DFT results

Q: What does DFT (PBEsol) give for a Pb_Ga center (site 2 of 2) in In2GeGa2Te5 (Cm, #8) (1 in 6)?
A: The near-Fermi-level density of states (DOS, window half-width ≈ 0.4 eV) is 0.380 states/eV per atom.

Task: estimate the DFT (PBEsol) result for a neutral Si vacancy (next to 2 Co, 4 Hf and 3 Zr) in Hf2ZrCo2Si3 (Cmcm) (48-atom cell).
Answer: near-Fermi-level density of states (DOS, window half-width ≈ 0.4 eV) 0.757 states/eV per atom

Q: What does rVV10 give for SnMoSe4 (Cm, #8)?
A: The near-Fermi-level density of states (DOS, window half-width ≈ 0.4 eV) is 0.541 states/eV per atom.

Q: What does r²SCAN+rVV10 give for a V_Pd⁰ center (site 3 of 3) in La2Pd4Ga3Si (C222, #21) (30-atom cell)?
A: The near-Fermi-level density of states (DOS, window half-width ≈ 0.4 eV) is 0.585 states/eV per atom.

Task: estimate the optB88-vdW result for a neutral C interstitial in HfTa4VC4 (P2/m) (30-atom cell).
Answer: near-Fermi-level density of states (DOS, window half-width ≈ 0.4 eV) 0.396 states/eV per atom

Q: What does GFN1-xTB (tight binding) give for InB5P3As3 (Cm, #8) (remark: doubtful: it relaxed to a cell whose proportions differ from the given one's by over 8%)?
A: The near-Fermi-level density of states (DOS, window half-width ≈ 0.4 eV) is 0.227 states/eV per atom.

Task: estimate the HSE06 hybrid DFT result for a Pt_Rh⁰ center in RhPt (I4_1/amd, #141) (32-atom cell).
Answer: near-Fermi-level density of states (DOS, window half-width ≈ 0.4 eV) 1.190 states/eV per atom

Task: estimate the BEEF-vdW result for Nb substituting for Co in VCo3 (Pm-3m) (16.7% Nb).
Answer: near-Fermi-level density of states (DOS, window half-width ≈ 0.4 eV) 1.112 states/eV per atom

Task: estimate the HSE06 hybrid DFT result for MgRh2Al (Fm-3m, #225).
Answer: near-Fermi-level density of states (DOS, window half-width ≈ 0.4 eV) 0.235 states/eV per atom

Q: What does HSE06+D3(BJ) give for a Sb_i⁰ center in Sb3Se2 (R-3m, #166) (35-atom cell)?
A: The near-Fermi-level density of states (DOS, window half-width ≈ 0.4 eV) is 0.310 states/eV per atom.

Q: What does TM give for Pd substituting for Ni in SrNi2Ge (P63/mmc) (1 in 16)?
A: The near-Fermi-level density of states (DOS, window half-width ≈ 0.4 eV) is 0.616 states/eV per atom.

Task: estimate the vdW-DF2 result for WP (P-6m2).
Answer: near-Fermi-level density of states (DOS, window half-width ≈ 0.4 eV) 0.403 states/eV per atom

Q: What does HSE06 hybrid DFT give for a V_Ga⁰ center (site 2 of 2) in ordered BaIn0.5Ga1.5 (Fmmm, #69) (24-atom cell)?
A: The near-Fermi-level density of states (DOS, window half-width ≈ 0.4 eV) is 0.470 states/eV per atom.

Task: estimate the SOGGA result for CoRuP2 (P2_1/m, #11).
Answer: near-Fermi-level density of states (DOS, window half-width ≈ 0.4 eV) 0.480 states/eV per atom

Q: What does rev-vdW-DF2 give for RhPt3Al4 (R3)?
A: The near-Fermi-level density of states (DOS, window half-width ≈ 0.4 eV) is 0.412 states/eV per atom.

Q: What does r2SCAN meta-GGA give for a Cu_Sc⁰ center (9-fold site) in Sc2Cu2Si3 (P2_1/m, #11) (28-atom cell)?
A: The near-Fermi-level density of states (DOS, window half-width ≈ 0.4 eV) is 0.246 states/eV per atom.